DFT results

When Ca2 N2 Zr1 in P-3m1, trigonal (spin-orbit: if heavy) is calculated with r²SCAN, the phonon-limited resistivity at 300 K along the best direction is 10.75 μΩ cm, the ratio of the highest to the lowest resistivity by direction is 17.02, the phonon-limited resistivity at 77 K by Ziman's formula in r2SCAN, with any correction for spin-orbit coupling is 1.15 μΩ cm, the rise of the phonon-limited resistivity with temperature at 300 K in r2SCAN, with any correction for spin-orbit coupling is 0.448 % per K, the Drude lifetime of the electrons at 300 K in r2SCAN, with any correction for spin-orbit coupling is 24.3 fs and the plasma energy in r2SCAN, with any correction for spin-orbit coupling is 3.59 eV.
We ran GGA-PBEsol on Fe1 Ni2 Pd1 in P4/mmm, tetragonal and found that its phonon-limited resistivity at 300 K along the best direction is 2.56 μΩ cm, its mean spin polarisation of a current that phonons alone scatter is 91 %, its size of the mean spin polarisation of a current that phonons alone scatter is 91 % and its largest spin polarisation along any direction of a current that phonons alone scatter is 91 %.
When C15 ZrFe2 in Fd-3m is calculated with GGA-PBEsol, the phonon-limited resistivity at 300 K along the best direction is 25.84 μΩ cm, the mean spin polarisation of a current that phonons alone scatter is 38 %, the size of the mean spin polarisation of a current that phonons alone scatter is 38 % and the largest spin polarisation along any direction of a current that phonons alone scatter is 38 %.
We ran GGA-PBEsol on Hf1 N2 Sc1 in P4/mmm, tetragonal and found that its phonon-limited resistivity at 300 K along the best direction is 8.78 μΩ cm, its ratio of the highest to the lowest resistivity by direction is 1.06, its phonon-limited resistivity at 77 K by Ziman's formula is 0.66 μΩ cm, its rise of the phonon-limited resistivity with temperature at 300 K is 0.479 % per K, its Drude lifetime of the electrons at 300 K is 11.3 fs and its plasma energy in PBEsol is 6.89 eV.
When Fe5 Mn1 V2 in P4/mmm, tetragonal is calculated with GGA-PBEsol, the phonon-limited resistivity at 300 K along the best direction is 24.65 μΩ cm, the mean spin polarisation of a current that phonons alone scatter is -7 %, the size of the mean spin polarisation of a current that phonons alone scatter is 7 % and the largest spin polarisation along any direction of a current that phonons alone scatter is 7 %.
When As3 B4 Si1 in I-42m, tetragonal is calculated with GGA-PBEsol, the phonon-limited resistivity at 300 K along the best direction is 12.47 μΩ cm, the ratio of the highest to the lowest resistivity by direction is 1.01, the phonon-limited resistivity at 77 K by Ziman's formula is 0.84 μΩ cm, the rise of the phonon-limited resistivity with temperature at 300 K is 0.553 % per K, the Drude lifetime of the electrons at 300 K is 16.4 fs and the plasma energy in PBEsol is 4.88 eV.
We ran r²SCAN on Al3 Ni2 Tb1 in P6/mmm, hexagonal and found that its phonon-limited resistivity at 300 K along the best direction is 13.19 μΩ cm, its ratio of the highest to the lowest resistivity by direction is 1.94, its phonon-limited resistivity at 77 K by Ziman's formula in r2SCAN is 2.98 μΩ cm, its rise of the phonon-limited resistivity with temperature at 300 K in r2SCAN is 0.368 % per K, its Drude lifetime of the electrons at 300 K in r2SCAN is 11.5 fs and its plasma energy in r2SCAN is 4.68 eV.
We ran r²SCAN on N3 Y2 Zr1 in P-3m1, trigonal (spin-orbit: if heavy) and found that its phonon-limited resistivity at 300 K along the best direction is 17.97 μΩ cm, its ratio of the highest to the lowest resistivity by direction is 1.81, its phonon-limited resistivity at 77 K by Ziman's formula in r2SCAN, with any correction for spin-orbit coupling is 1.31 μΩ cm, its rise of the phonon-limited resistivity with temperature at 300 K in r2SCAN, with any correction for spin-orbit coupling is 0.464 % per K, its Drude lifetime of the electrons at 300 K in r2SCAN, with any correction for spin-orbit coupling is 10.5 fs and its plasma energy in r2SCAN, with any correction for spin-orbit coupling is 4.70 eV.